First-principles data

Compound  Method  Remark  Dens. [g/cc]  Young's modulus (Y) [GPa]  avg. CN of cations  Bond length averaged over all bonds [Å]  Formation energy [eV/atom]
a-Si0.74Ca0.26O1.74  r²SCAN+rVV10  a learned potential made the glass  2.568  71.161  4.475  1.874  -3.075